DFT results

formula; symmetry; case; theory; remark; result
HfAu3; No. 59; cell chosen so that a < b; RPBE + Boltzmann transport; the same calculation in r2SCAN missed its lab check; "ρa(295 K), phonon-limited 24.3 μΩ cm; b-axis phonon-limited resistivity at 295 K 15.7 μΩ cm; phonon-limited electrical resistivity along c at 295 K 36.3 μΩ cm; direction-averaged phonon-limited resistivity at 295 K 22.7 μΩ cm"
delafossite CoPtO2; -; -; PBEsol + Boltzmann transport; "the same calculation in r2SCAN missed its lab check; may not be converged"; "ρa(295 K), phonon-limited 2.55 μΩ cm; phonon-limited electrical resistivity along c at 295 K 2110 μΩ cm; direction-averaged phonon-limited resistivity at 295 K 3.83 μΩ cm"
LuAlSi; No. 63; -; RPBE + Boltzmann transport; the same calculation in r2SCAN missed its lab check; "ρa(295 K), phonon-limited 11.6 μΩ cm; b-axis phonon-limited resistivity at 295 K 28.0 μΩ cm; phonon-limited electrical resistivity along c at 295 K 15.4 μΩ cm; direction-averaged phonon-limited resistivity at 295 K 16.1 μΩ cm"
Ca2Pt2Cd; Immm; -; r2SCAN + Boltzmann transport; this method missed its lab check; "ρa(295 K), phonon-limited 8.74 μΩ cm; b-axis phonon-limited resistivity at 295 K 10.4 μΩ cm; phonon-limited electrical resistivity along c at 295 K 14.1 μΩ cm; direction-averaged phonon-limited resistivity at 295 K 10.7 μΩ cm"